Calculated properties

Task: estimate the DD-PBE0 result for interstitial hydrogen in amorphous indium zinc oxide (In:Zn = 5:1) (EF at CBM, ½H2 as reference state, 174-atom structure no. 1) (remark: a learned potential made the glass; not checked against measurements).
Answer: E_form (q = +1, most stable site) -1.23 eV and formation energy at the most stable site in charge state -1 (hydride only at charge -1) 0.63 eV

Task: estimate the HSE06 hybrid DFT result for interstitial H in amorphous In-Zn oxide (In:Zn = 1:3) (153-atom sample no. 4, Fermi level at the conduction band minimum, against ½H2) (remark: a learned potential made the glass; not checked against measurements).
Answer: E_form (q = +1, most stable site) -0.94 eV and formation energy at the most stable site in charge state -1 (hydride only at charge -1) 1.08 eV

Task: estimate the r2SCAN meta-GGA result for interstitial hydrogen in amorphous indium gallium oxide (In:Ga = 1:5) (EF at CBM, ½H2 as reference state, 180-atom structure no. 3) (remark: a learned potential made the glass; not checked against measurements).
Answer: E_form (q = +1, most stable site) -1.22 eV and formation energy at the most stable site in charge state -1 (hydride only at charge -1) 0.87 eV

Q: What does HSE06 (relaxed in HSE06) give for interstitial H in amorphous In-Ga oxide (In:Ga = 2:1) (180-atom sample no. 7, Fermi level at the conduction band minimum, against ½H2) (remark: a learned potential made the glass; not checked against measurements)?
A: The E_form (q = +1, most stable site) is -1.44 eV, the formation energy at the most stable site in charge state -1 (hydride only at charge -1) is 0.79 eV and the formation energy of the charge -1 defect at its most stable site as an OH group with two electrons trapped alongside is 0.69 eV.

Task: estimate the HSE06 (relaxed in HSE06) result for interstitial H in amorphous In-Ga-Zn oxide (In:Ga:Zn = 10:1:1) (177-atom sample no. 3, Fermi level at the conduction band minimum, against ½H2) (remark: a learned potential made the glass; not checked against measurements).
Answer: E_form (q = +1, most stable site) -1.59 eV, formation energy at the most stable site in charge state -1 (hydride only at charge -1) 0.84 eV and formation energy of the charge -1 defect at its most stable site as an OH group with two electrons trapped alongside 0.63 eV

Task: estimate the DD-PBE0 result for interstitial hydrogen in amorphous indium gallium zinc oxide (In:Ga:Zn = 4:1:1) (EF at CBM, ½H2 as reference state, 174-atom structure no. 1) (remark: a learned potential made the glass; not checked against measurements).
Answer: E_form (q = +1, most stable site) -1.35 eV and formation energy at the most stable site in charge state -1 (hydride only at charge -1) 0.76 eV

Task: estimate the HISS result for V_O in a-In-Ga-O (In:Ga = 1:1) (EF at CBM, ½O2 as reference state, 180-atom structure no. 7) (remark: a learned potential made the glass; not checked against measurements).
Answer: E_form (q = 0, most stable site) 2.72 eV

Task: estimate the HSE06 hybrid DFT result for interstitial H in amorphous In-Ga-Zn oxide (In:Ga:Zn = 2:2:1) (168-atom sample no. 2, Fermi level at the conduction band minimum, against ½H2) (remark: a learned potential made the glass; not checked against measurements).
Answer: E_form (q = +1, most stable site) -1.36 eV, formation energy at the most stable site in charge state -1 (hydride only at charge -1) 0.25 eV and formation energy of the charge -1 defect at its most stable site as an OH group with two electrons trapped alongside -0.08 eV

Task: estimate the HSE06 (relaxed in HSE06) result for interstitial H in amorphous Ga2O3 (180-atom sample no. 8, Fermi level at the conduction band minimum, against ½H2) (remark: a learned potential made the glass; not checked against measurements).
Answer: E_form (q = +1, most stable site) 0.02 eV and formation energy at the most stable site in charge state -1 (hydride only at charge -1) 0.20 eV

Q: What does DD-PBE0 give for V_O in amorphous In-Ga-Zn-O (In:Ga:Zn = 1:3:2 at. ratio) (EF at CBM, ½O2 as reference state, 168-atom structure no. 4) (remark: a learned potential made the glass; not checked against measurements; corrected for the glass's own relaxation)?
A: The E_form (q = +2, most stable site) is 3.50 eV and the E_form (q = 0, most stable site) is 2.32 eV.

Task: estimate the HSE06 hybrid DFT result for V_O in a-In-Ga-O (In:Ga = 1:2) (EF at CBM, ½O2 as reference state, 180-atom structure no. 4) (remark: a learned potential made the glass; not checked against measurements).
Answer: E_form (q = 0, most stable site) 2.72 eV

Task: estimate the DD-PBE0 result for V_O in a-Ga-Zn-O (Ga:Zn = 1:5) (EF at CBM, ½O2 as reference state, 150-atom structure no. 2) (remark: a learned potential made the glass; not checked against measurements).
Answer: E_form (q = +2, most stable site) 3.68 eV